Sc6MgBi2 (space group P-62m)
functional: DFT (r2SCAN)
small-sphere absorption in water over the 400–700 nm range: 18 μm²/μm³
small-sphere absorption in water over the 700–1350 nm range: 6.5 μm²/μm³

BiFeCr2O8 (space group C2/m)
functional: r2SCAN+U
E above hull: 118 meV per atom
density: 6.34 g/cm3
heat of formation with spin-orbit effects included: -1.579 eV per atom

K6OTe2 (space group P-3m1)
functional: DFT (r2SCAN)
bandgap (r2SCAN, SOC not included): 2.09 eV

LaAu4Al8Si (space group P4mm)
functional: DFT (r2SCAN)
Al 3p PDOS per atom integrated over occupied states: 2.2
centroid of the occupied Al 3p PDOS (EF = 0): -3.87 eV
Si 3p PDOS per atom integrated over occupied states: 3.0
centroid of the occupied Si 3p PDOS (EF = 0): -3.51 eV

Pd5Pt2Zn (space group Pbam)
functional: DFT (r2SCAN)
interband part of Im ε(ω) at a photon energy of 3 eV: 11
interband part of Im ε(ω) at a photon energy of 5 eV: 4.8

népouite (nickel silicate hydroxide) (space group P31m)
functional: r2SCAN+U+rVV10
zz component of the Ni electric-field-gradient tensor in its principal axis system: -1.44 ×10²¹ V/m²
electric field gradient asymmetry η at the nickel nucleus: 0.65
absolute value of the nuclear quadrupole coupling constant of nickel: 5.62 MHz
highest nuclear quadrupole resonance frequency of nickel: 3.00 MHz
zz component of the Si electric-field-gradient tensor in its principal axis system: -1.96 ×10²¹ V/m²
electric field gradient asymmetry η at the silicon nucleus: 0.00

PuGe3 (space group Pm-3m)
functional: DFT (r2SCAN)
formation enthalpy: -0.39 eV per atom

Ba2BiInSe5 (space group Cmc2_1)
functional: GW (G₀W₀@r2SCAN)
computed energy gap: 2.08 eV
experimental value: optical gap = 1.4 eV (powder, 298 K, diffuse reflectance)

La2Cu15Zn2 (space group R-3m)
functional: DFT (r2SCAN)
spectral extent of optical hyperbolicity: 0.00 eV
interband ε2 averaged over 800–2500 nm: 59

SrMgAl4 (space group P6/mmm)
functional: DFT (r2SCAN)
interband part of Im ε(ω) at a photon energy of 0.5 eV: 30
interband part of Im ε(ω) at a photon energy of 0.75 eV: 17
interband part of Im ε(ω) at a photon energy of 1 eV: 18
interband part of Im ε(ω) at a photon energy of 1.25 eV: 18
interband part of Im ε(ω) at a photon energy of 1.5 eV: 23
interband part of Im ε(ω) at a photon energy of 2 eV: 24

Sr6As2PCl3 (space group C2/m)
functional: r2SCAN+rVV10
avg. Bader charge (Sr): 1.46 e
avg. Bader charge (As): -2.00 e
avg. Bader charge (P): -2.03 e
avg. Bader charge (Cl): -0.91 e

CsBa2US5 (space group Immm)
functional: r2SCAN+rVV10
cell volume per atom: 32.4 A^3/atom